Calculated properties

wurtzite GaN with Zn on 16.7% of the cation sites and Nb on 8.33% of the cation sites (stress-free, one quasi-random Ga36Zn8Nb4N48 cell, single domain) was studied in HSE06 (remark: not checked against measurements), where its elastic constant C11 equals 319 GPa, its elastic constant C12 equals 129 GPa, its elastic constant C13 equals 101 GPa, its elastic constant C33 equals 336 GPa and its elastic constant C44 equals 85 GPa.